DFT results

Q: What does DFT-r2SCAN give for interstitial H in amorphous InGaZnO4 of low density (4.75 g/cm³) (Fermi level at the conduction band minimum, against ½H2) (remark: a learned potential made the glass; not checked against measurements)?
A: The std. dev. of formation energy over sites, q = +1 is 0.25 eV and the σ(E_form) over sites (q = -1, hydride only at q = -1) is 0.34 eV.

Q: What does HISS give for interstitial fluorine in amorphous indium gallium zinc oxide (In:Ga:Zn = 1:3:2) (Fermi level at the conduction band minimum, against ½F2) (remark: a learned potential made the glass; not checked against measurements)?
A: The std. dev. of formation energy over sites, q = -1 is 0.22 eV.

Q: What does DFT-r2SCAN give for interstitial hydrogen in amorphous indium gallium zinc oxide (In:Ga:Zn = 4:2:3) (Fermi level at the conduction band minimum, against ½H2) (remark: a learned potential made the glass; not checked against measurements)?
A: The std. dev. of formation energy over sites, q = +1 is 0.17 eV and the σ(E_form) over sites (q = -1, hydride only at q = -1) is 0.42 eV.

Task: estimate the HSE06 (relaxed in HSE06) result for an O vacancy occupied by two H in amorphous In-Ga-Zn oxide with In:Ga:Zn = 2:1:3 (Fermi level at the conduction band minimum, against ½O2 and ½H2) (remark: a learned potential made the glass; not checked against measurements).
Answer: std. dev. of formation energy over sites, q = +2 0.54 eV and std. dev. of formation energy over sites, q = 0 0.49 eV

Task: estimate the DFT-HSE06 result for N occupying the oxygen site in amorphous 5:1:6 In-Ga-Zn oxide (Fermi level at the conduction band minimum, against ½N2 and ½O2) (remark: a learned potential made the glass; not checked against measurements, and a related check on crystals missed; a single hole may be bound too weakly).
Answer: std. dev. of formation energy over sites, q = 0 0.22 eV